Calculated properties

At the HISS level, kotulskite (PdTe) (space group P63/mmc) (-0.75% uniaxial strain along [0001]) shows a density of electronic states g(E) within roughly 0.2 eV on either side of the Fermi level of 0.374 states/eV per atom, a strain energy of 0.431 meV/atom and a tension-positive uniaxial stress of -0.880 GPa.

At the r²SCAN level, Ca2RhAgN (space group P4/mmm) shows a lattice constant a of 5.024 Å, a unit-cell edge length c of 3.791 Å, a ρ_calc of 5.292 g/cc, an average nearest-neighbor distance ⟨dNN⟩ of 2.392 Å and a mean Rh–neighbor distance (2 nearest neighbors) of 1.896 Å.

At the HSE level, Mg2Co3In (space group Cmmm) (remark: doubtful: the run may have ended in a false, metastable or unconverged electronic or spin state; without LO-TO splitting) shows a highest Γ-point phonon frequency of 323 cm-1.

At the r²SCAN level, YZr3Co6Al2 (space group R3m) shows a density of electronic states g(E) within roughly 0.4 eV on either side of the Fermi level of 0.984 states/eV per atom, a highest phonon frequency at q = 0 for the cell used in the calculation of 418.7 cm-1 and a ΔH_mix relative to Zr2Co3Al (R-3m) and Y2Co3Al (R-3m) of 20.11 meV/atom.

At the M08-HX level, Sc2S2Te (space group Immm) (+4.5% biaxial strain in the (100) plane) shows a calculated minimum direct energy gap of 4.580 eV.

According to AFQMC, SrO2 (space group Cmcm) has an E_coh of 4.437 eV per atom.

According to SevenNet-0 (machine-learned potential), Ta2InC (space group P63/mmc) (remark: without LO-TO splitting) has a highest Γ-point phonon frequency of 578 cm-1.

At the HSE level, tetragonal KNbO3 (-4.5% uniaxial strain along [001], other dimensions held) (remark: doubtful: two programs disagree under PBEsol) shows a min. optical phonon freq. at Γ (imag. as negative) of -213.9 cm-1.

At the PET-OMat-S (machine-learned potential) level, MgZn3Se4 (space group Pmm2) shows a min. optical phonon freq. at Γ (imag. as negative) of 57.68 cm-1, an orientation-averaged phonon thermal conductivity at 300 K of 10.53 W/m·K and an orientation-averaged phonon thermal conductivity at 300 K for isotopically pure material of 10.97 W/m·K.

According to HSE06+D3(BJ), Ga4Se5S (space group Cm) has a heat of formation of -0.66 eV per atom.

According to GGA-PBEsol, Mg3Sc4Hf (space group P4/mmm) has a density of electronic states g(E) within roughly 0.2 eV on either side of the Fermi level of 1.168 states/eV per atom, a shear modulus (VRH average) of 32.21 GPa, an E_VRH of 81.09 GPa, an elastic tensor component C11 of 106.0 GPa, an elastic tensor component C12 of 16.80 GPa and an elastic tensor component C13 of 47.00 GPa.

At the GGA-PBEsol level, MgHg2BeTe4 (space group P-4m2) shows a calculated minimum direct energy gap of 0.629 eV.

At the PET-OMat-S (machine-learned potential) level, BeAl2SiP4 (space group I-42m) shows a shear modulus (VRH average) of 56.70 GPa, an E_VRH of 139.2 GPa, an elastic tensor component C11 of 136.1 GPa, an elastic tensor component C12 of 56.00 GPa, an elastic tensor component C13 of 59.20 GPa and an elastic tensor component C33 of 145.7 GPa.

According to PET-OMat-S (machine-learned potential), HfPdCuIn (space group F-43m) has a heat of formation of -0.44 eV per atom.

At the HSE level, HfPbO4 (space group I-4m2) (on the lattice of HfSnO4) shows a calculated band gap of 3.25 eV.

At the B1WC level, ZrSn2S4Se2 (space group P3m1) (at 4 GPa) shows a calculated minimum direct energy gap of 1.909 eV.

According to PET-MAD-S 1.6 (machine-learned potential), Cs3Rb3H3Br2Cl (space group Cm) has a heat of formation of -1.19 eV per atom.

At the SCAN level, CdInGaSiO6 (space group R3) (remark: doubtful: it includes the strain energy of another functional's geometry) shows a ΔH_mix relative to CdIn2SiO6 (R3) and CdGa2SiO6 (R3) of -22.23 meV/atom.

At the PET-OMAD-S (machine-learned potential) level, Ta3WAs4 (space group C2) shows a bulk elastic modulus of 188 GPa.

At the HSE level, CaLaSe2 (space group P4/mmm) (remark: doubtful: it includes the strain energy of another functional's geometry) shows a heat of formation of -2.17 eV per atom.

At the HSE level, Hf3ZrN2S2 (space group P3m1) (on the lattice of Hf3ZrC2S2) shows a calculated band gap of 0.00 eV.

According to r²SCAN, Ba2SrMn2O8 (space group R-3m) (+0.75% biaxial strain in the (0001) plane) has an atomic volume of 15.2 Å3/atom.

According to GGA-PBEsol, AgNa2YCl6 (space group R3) has a heat of formation of -1.77 eV per atom.

At the HSE level, L21 HfCu2Al shows a heat of formation of -0.34 eV per atom.